crystal	symmetry	method	σ_abs/V for a small spherical nanoparticle in water at λ = 400–700 nm [μm²/μm³]	σ_abs/V for a small spherical nanoparticle in water at λ = 700–1350 nm [μm²/μm³]
Sc4InGeC2	P-6m2	r2SCAN meta-GGA	20	5.4
In1 Ru5 Zr4	P4/mmm, no. 123	r2SCAN meta-GGA	9.1	4.2
Cr4 Ga1 S8 Zn1	F-43m, no. 216	r2SCAN meta-GGA	6.7	2.9
Ba1 Ge1 Pt3 Si1	Cmcm, no. 63	r2SCAN meta-GGA	16	8.9
Ag7 Ca2	Cmcm, no. 63	r2SCAN meta-GGA	44	2.5
Bi4 Pt1 Rh1	P2_1/c, no. 14	r2SCAN+rVV10	11	3.2
Au1 C1 La2 Mn1	P4/mmm, no. 123	r2SCAN meta-GGA	24	6.9
Zr3Ta2C5	R-3m	r2SCAN meta-GGA	12	14
La3Pt4Cu2	C2/m	r2SCAN meta-GGA	12	7.1
Au1 In3 Pt2 Sc3	P-62m, no. 189	r2SCAN meta-GGA	15	3.9
Co1 Cu2 Ga1	P4/mmm, no. 123	r2SCAN meta-GGA	16	6.7
Ca1 Ga5	Immm, no. 71	r2SCAN meta-GGA	8.1	2.5